Computed values

adsorbate-free Rh (111) facet, surface Rh atom (bonded to 9 Rh, and to Si of the adsorbate; 0.1 Å above the adsorbate-free surface's top heavy atom) beside the adsorbed product of the step SiCl4 → SiCl3* + Cl*, θ = 1.01 nm⁻² by r²SCAN on r²SCAN+rVV10 geometries (remark: the product may have lower forms) → ground-state Bader charge of Rh -0.51 e, q_Bader(Rh) with the core hole (hole charge included) -0.54 e